Computed values

| formula | space group | functional | heat of formation [eV per atom] |
|---|---|---|---|
| Pd₁₅Sn₄Te | P4/mmm, No. 123 | r2SCAN | -0.43 |